First-principles data

OFR2 gives Al$_3$Co(1 0 0) surface (space group P4$_2$/mnm) (12.4 Å thick) (remark: doubtful: it includes the strain energy of another functional's geometry) a surface energy of 2.0 J m⁻².
mTASK gives a Br dopant on a Te site (next to 2 Be and 2 Zn) in BeTe$_4$Zn$_3$ (space group P-4m2) (site fraction 1/16) a calculated largest gap near E$_F$ of 2.666 eV and a calculated energy gap between occupied and unoccupied states of 0.000 eV.
DFT (LDA) predicts that ordered Ta$_{1.5}$Nb$_{0.5}$V$_3$Si$_3$ (space group Amm2) (remark: doubtful: it includes the strain energy of another functional's geometry) has a ΔE$_f$ of -0.6 eV atom⁻¹.
HISS gives ordered GaSe$_{0.5}$S$_{0.5}$ (space group Cm) (remark: doubtful: it includes the strain energy of another functional's geometry) an excess enthalpy over a mechanical mixture of R3m GaSe and R3m GaS of 5.201 meV/atom.
DFT-r2SCAN predicts that a Bi dopant on a S site (site 2 of 3) in MoS$_3$SeV (space group Pmm2) (site fraction 1/12) has a DOS near E$_F$ (about ±0.4 eV) of 0.500 states/eV per atom.
DFT-PBEsol gives a (110) film of Ti2CO (about 8 Å thick) a DOS near E$_F$ (about ±0.2 eV) of 0.480 states/eV per atom.
DFT (LDA) gives the (11-20) surface of MgCd3STe3 (space group P3m1) (8.9 Å film) a calculated E$_{gap}$ of 1.7 eV.
PET-OMAD-S (machine-learned potential) gives a neutral vacancy on the Nb sublattice (site 2 of 2) in C$_3$Nb$_2$Ta$_4$ (space group P3m1) (36-site supercell, all Δμ = 0 relative to the elemental phases) an E$_f$ of 4.6 eV.
DFT-PBEsol gives a neutral vacancy on the Br sublattice in Br$_6$KNaTe (space group P312) (27 atoms/cell) a cell spin magnetic moment of 1 μ_B and a maximum local spin moment of 0.370 μ_B.
DFT-r2SCAN gives Fe substituting for Ga in In3Ga2As3Sb2 (space group F222) (1 in 6) an a of 6.103 Å, a b-axis length of 6.102 Å, a unit-cell edge length c of 30.69 Å, a mean dopant-site bond length (CN = 4) of 2.551 Å and a volumetric strain based on volume per atom of -0.317 %.
DFT-PBEsol gives a W dopant on a Li site (site 2 of 2) in hexagonal lithium peroxide (space group P6$_3$/mmc) (site fraction 1/16) (remark: doubtful) a ΔE$_{sub}$ of -6.1 eV.
HSEsol predicts that the (11-20) surface of RbK5As2 (space group P3m1) (8.7 Å film) has a calculated min. direct gap of 0.207 eV.